Task: estimate the r²SCAN+U result for CrMoO4 (I41md).
Answer: hole mass (in the ab plane) 1.9 m_e and hole mass (along c) 1.6 m_e

Task: estimate the r²SCAN+rVV10 result for the rubidium manganese tin sulfide Rb2MnSnS4 (I-4).
Answer: hole mass (in the ab plane) 16 m_e and hole mass (along c) 8.6 m_e

Task: estimate the r2SCAN meta-GGA result for CoLa3SiS7 (P63).
Answer: hole mass (along c) 1.4 m_e

Q: What does r²SCAN+rVV10 give for C13H8Br2O (Ccc2)?
A: The hole mass (along b) is 5.0 m_e, the hole mass (along a) is 31 m_e and the hole mass (along c) is 39 m_e.

Q: What does r2SCAN meta-GGA give for RuRb2Br2F4 (P-1)?
A: The hole mass (along [111]) is 3.1 m_e.

Q: What does r2SCAN meta-GGA give for RhLi4GeO6 (C2)?
A: The hole mass (at 3° from a) is 2.2 m_e, the hole mass (along b) is 4.9 m_e and the hole mass (at 3° from the normal to the ab plane) is 5.8 m_e.

Task: estimate the r²SCAN+rVV10 result for La2HBr3 (C2/m).
Answer: hole mass (along b) 1.1 m_e, hole mass (at 2° from c) 2.1 m_e and hole mass (at 2° from the normal to the bc plane) 9.1 m_e

Q: What does r2SCAN meta-GGA give for TcCaO4Br (C2/m)?
A: The hole mass (along b) is 5.3 m_e and the hole mass (along a) is 9.5 m_e.

Q: What does r²SCAN+rVV10 give for HoGdH2I4 (P-6m2)?
A: The hole mass (in the ab plane) is 1.4 m_e and the hole mass (along c) is 1.0 m_e.

Q: What does r²SCAN+rVV10 give for K2CeCu2Se4 (C2/m)?
A: The hole mass (along b) is 0.45 m_e and the hole mass (along a) is 15 m_e.

Q: What does r2SCAN meta-GGA give for Sr2Pd(OH)8 (P21/c)?
A: The hole mass (along a) is 6.0 m_e, the hole mass (along b) is 25 m_e and the hole mass (normal to the ab plane) is 48 m_e.

Q: What does r2SCAN meta-GGA give for NaFrSO4 (P21/m)?
A: The hole mass (along b) is 5.6 m_e and the hole mass (at 15° from c) is 21 m_e.

Task: estimate the r2SCAN meta-GGA result for the lithium strontium nitride LiSrN (P42/mmc).
Answer: hole mass (in the ab plane) 2.9 m_e and hole mass (along c) 0.87 m_e

Task: estimate the r²SCAN+U+rVV10 result for the lithium iron chloride LiFe2Cl6 (C2).
Answer: hole mass (along c) 12 m_e

Task: estimate the r2SCAN meta-GGA result for FrScC2O6 (C2/c).
Answer: hole mass (along b) 3.0 m_e and hole mass (along a) 3.3 m_e

Q: What does r²SCAN+rVV10 give for the rubidium zinc tin telluride Rb2Zn2SnTe4 (C2/m)?
A: The hole mass (along b) is 0.31 m_e, the hole mass (along c) is 0.82 m_e and the hole mass (normal to the bc plane) is 14 m_e.

Q: What does r2SCAN meta-GGA give for Ba3YRhO6 (R-3c)?
A: The hole mass (in the ab plane) is 8.6 m_e and the hole mass (along c) is 5.3 m_e.

Task: estimate the r2SCAN meta-GGA result for Ac2P3N7 (C2/c).
Answer: hole mass (at 7° from [101]) 1.2 m_e, hole mass (along b) 3.6 m_e and hole mass (at 7° from [10−1]) 4.9 m_e

Task: estimate the r²SCAN+rVV10 result for Ta3PoI7 (P3m1).
Answer: hole mass (in the ab plane) 6.3 m_e and hole mass (along c) 2.5 m_e

Q: What does r²SCAN+rVV10 give for the sodium lithium indium bromide Na2LiInBr4 (Cmcm)?
A: The hole mass (along a) is 2.1 m_e, the hole mass (along b) is 3.9 m_e and the hole mass (along c) is 4.9 m_e.

Q: What does r²SCAN+U give for the barium lanthanum manganese oxide BaLa3Mn4O10 (Cc)?
A: The hole mass (along c) is 0.18 m_e and the hole mass (along b) is 1.6 m_e.

Q: What does r2SCAN meta-GGA give for BiMgRuO6 (P-31c)?
A: The hole mass (in the ab plane) is 1.8 m_e and the hole mass (along c) is 5.9 m_e.

Task: estimate the r2SCAN meta-GGA result for the gadolinium manganese nitride Gd2MnN3 (Immm).
Answer: hole mass (along b) 0.73 m_e, hole mass (along a) 0.89 m_e and hole mass (along c) 2.5 m_e

Q: What does r2SCAN meta-GGA give for RuAs3 (P-1)?
A: The hole mass (at 15° from [1−10]) is 0.74 m_e, the hole mass (at 18° from the normal to the ac plane) is 1.9 m_e and the hole mass (at 12° from c) is 5.4 m_e.

Task: estimate the r2SCAN meta-GGA result for ScGdGe2O7 (C2).
Answer: hole mass (at 9° from [10−1]) 1.4 m_e, hole mass (at 11° from [101]) 5.4 m_e and hole mass (along b) 7.7 m_e

Task: estimate the r2SCAN meta-GGA result for TaSrON2 (C2/m).
Answer: hole mass (at 2° from a) 1.3 m_e, hole mass (along b) 3.5 m_e and hole mass (at 2° from the normal to the ab plane) 16 m_e

Q: What does r²SCAN+U give for the yttrium cobalt chromium oxide Y4CoCr3O12 (P-1)?
A: The hole mass (at 8° from [1−10]) is 3.0 m_e, the hole mass (at 19° from [110]) is 4.9 m_e and the hole mass (at 17° from c) is 6.2 m_e.

Q: What does r2SCAN meta-GGA give for the cesium copper oxide CsCuO2 (Cmcm)?
A: The hole mass (along c) is 1.2 m_e, the hole mass (along a) is 6.2 m_e and the hole mass (along b) is 13 m_e.

Task: estimate the r2SCAN meta-GGA result for the barium titanium niobium oxide Ba3TiNb4O15 (Pc).
Answer: hole mass (along a) 1.2 m_e

Q: What does r2SCAN meta-GGA give for WTmO4Cl (P-1)?
A: The hole mass (along c) is 0.67 m_e and the hole mass (at 14° from a) is 15 m_e.

Task: estimate the r²SCAN+rVV10 result for the silver tin chloride Ag3SnCl7 (Cm).
Answer: hole mass (along b) 1.6 m_e, hole mass (at 19° from c) 6.5 m_e and hole mass (at 19° from the normal to the bc plane) 13 m_e

Q: What does r2SCAN meta-GGA give for CsAu(SO4)2 (P21/c)?
A: The hole mass (at 3° from c) is 4.7 m_e, the hole mass (along b) is 14 m_e and the hole mass (at 3° from the normal to the bc plane) is 44 m_e.